formula & space group & method & theoretical direct gap E_g,dir [eV] \\
\hline
HfZr3S8 & P-3m1 & PBE+D3(BJ) & 0.826 \\